With TPSS, we obtain for In2AlAsSb2 (space group F222, no. 22) a DOS within ~0.2 eV of EF of 0.416 states/eV per atom.

Calculations on CaZnSn2 (space group P4/mmm, no. 123) with GGA-PBE yield a DOS within ~0.2 eV of EF of 0.477 states/eV per atom.

With GGA-PBE, we obtain for Hf3NbN4 (space group Pm-3m, no. 221) (at the lattice parameters of Ti3NbN4) a DOS within ~0.2 eV of EF of 0.331 states/eV per atom, a Hill shear modulus of 215.4 GPa, an E_Hill of 564.3 GPa, an elastic stiffness constant C11 of 1135 GPa, an elastic stiffness constant C12 of 174.0 GPa and an elastic stiffness constant C44 of 117.5 GPa.

With r2SCAN+SOC, we obtain for Lu3Sc5S (space group P-62m, no. 189) a DOS within ~0.2 eV of EF of 1.082 states/eV per atom.

Calculations on AuInSn2 (space group P-6m2, no. 187) with GGA-PBEsol (remark: doubtful) yield a DOS within ~0.2 eV of EF of 0.416 states/eV per atom.

With WC, we obtain for TiVSi2 (space group Pmm2, no. 25) a DOS within ~0.2 eV of EF of 0.589 states/eV per atom and an average band velocity magnitude at EF of 4.451 10⁵ m/s.

With GGA-PBE, we obtain for La2RuAlO6 (space group P4/mmm, no. 123) (remark: doubtful) a DOS within ~0.2 eV of EF of 0.281 states/eV per atom.

With GGA-PBEsol, we obtain for TaNb2N3 (space group Amm2) (+4.5% uniaxial strain along [010]) a DOS within ~0.2 eV of EF of 0.077 states/eV per atom, a ΔE vs. the undeformed cell of 32.16 meV/atom and a stress along the uniaxial loading direction (positive for tension) of 21.42 GPa.